Simulation summary

Calculations on HfPtS2Se2 in P3m1 with DFT-LDA yield a formation energy of -0.98 eV per atom.
Calculations on ordered GaP<sub>0.2</sub>As<sub>0.8</sub> in R3m with DFT (PBEsol) yield a formation energy of -0.33 eV per atom.
With r2SCAN meta-GGA, we obtain for the Ti-Cr compound Ti<sub>3</sub>Cr<sub>2</sub> in R-3m a formation energy of 0.11 eV per atom.
With r2SCAN-L, we obtain for TiTaNiAu in P4mm a formation energy of -0.30 eV per atom.
Calculations on Hg2Be3S4Se in R3m with PET-OMat-S (machine-learned potential) yield a formation energy of -0.50 eV per atom.
Calculations on W3Rh in Pm-3m with MS0 yield a formation energy of 0.12 eV per atom.
Calculations on La<sub>4</sub>InAgS<sub>8</sub> (lanthanum indium silver sulfide) in F-43m with HSE06 hybrid DFT yield a formation energy of -1.78 eV per atom.
With OFR2, we obtain for the Y-Sc-Au compound YScAu in I4mm a formation energy of -0.52 eV per atom.
With DFT (PBEsol), we obtain for TiNbGe2As2 in P4mm a formation energy of -0.60 eV per atom.
Calculations on MoWRh4Cu2 in Cmmm with r2SCAN meta-GGA yield a formation energy of -0.15 eV per atom.
With PET-MAD-S 1.6 (machine-learned potential), we obtain for WAlN<sub>2</sub> (tungsten aluminum nitride) in P3m1 a formation energy of -0.82 eV per atom.
With PET-OMat-S (machine-learned potential), we obtain for Mg2ScSn in P4/mmm a formation energy of -0.37 eV per atom.
Calculations on AsNiSb in P2<sub>1</sub>/c with r2SCAN meta-GGA yield a formation energy of -0.23 eV per atom.
With r2SCAN meta-GGA, we obtain for the Hf-Sc-Ru compound HfSc<sub>2</sub>Ru<sub>3</sub> in P4/mmm a formation energy of -0.71 eV per atom.
With HSE06 hybrid DFT, we obtain for the Mo-Rh compound Mo<sub>3</sub>Rh<sub>5</sub> in Amm2 a formation energy of -0.26 eV per atom.
Calculations on Au<sub>2</sub>B<sub>2</sub>CLa in I4/mmm with MACE-MPA-0 (machine-learned potential) yield a formation energy of -0.25 eV per atom.
Calculations on ordered Ta<sub>0.5</sub>Nb<sub>0.5</sub>Ru in Imma with DFT (PBEsol) yield a formation energy of -0.26 eV per atom.
With DFT-LDA, we obtain for PbTi<sub>2</sub>SnO<sub>6</sub> (lead titanium tin oxide) in Amm2 (remark: doubtful: it includes the strain energy of another functional's geometry) a formation energy of -2.67 eV per atom.
Calculations on YGaAlN3 in P63mc with DFT (PBEsol) yield a formation energy of -1.01 eV per atom.
Calculations on Hf2GeN4 in P-3m1 with SevenNet-0 (machine-learned potential) yield a formation energy of -0.89 eV per atom.
With DFT (PBEsol), we obtain for AsCd<sub>2</sub>ClI<sub>2</sub>Mg in Pm a formation energy of -0.76 eV per atom.
With DFT (PBEsol), we obtain for InSb<sub>2</sub>Te in P-1 a formation energy of -0.09 eV per atom.
With HSE06 hybrid DFT, we obtain for K2TiNbO6 in Fm-3m (remark: doubtful: it includes the strain energy of another functional's geometry) a formation energy of -2.42 eV per atom.
Calculations on the Pd-Co compound Pd<sub>7</sub>Co in Fm-3m with HSE06 hybrid DFT yield a formation energy of -0.21 eV per atom.
With r2SCAN+rVV10, we obtain for AsSb<sub>3</sub>Se<sub>4</sub>Te<sub>2</sub> in R3m a formation energy of -0.14 eV per atom.
With PET-OMAD-S (machine-learned potential), we obtain for TlInCl<sub>3</sub> (thallium indium chloride) in R3 a formation energy of -1.01 eV per atom.
Calculations on HSeTl in P-1 with r2SCAN+D3(BJ) yield a formation energy of -0.14 eV per atom.
Calculations on V<sub>2</sub>PdSi<sub>2</sub> (vanadium palladium silicide) in Immm with PET-OMAD-S (machine-learned potential) yield a formation energy of -0.48 eV per atom.
Calculations on Al<sub>3</sub>BPSb<sub>3</sub> in R3m with r2SCAN+SOC yield a formation energy of 0.12 eV per atom.
Calculations on the Sc-Hf-Zr compound ScHfZr<sub>2</sub> in P4/mmm with r2SCAN meta-GGA yield a formation energy of 0.06 eV per atom.
Calculations on the Y-Ru-Al compound YRuAl in P-6m2 with BEEF-vdW yield a formation energy of -0.44 eV per atom.
Calculations on HfPSe in Immm with HSE06 hybrid DFT yield a formation energy of -1.24 eV per atom.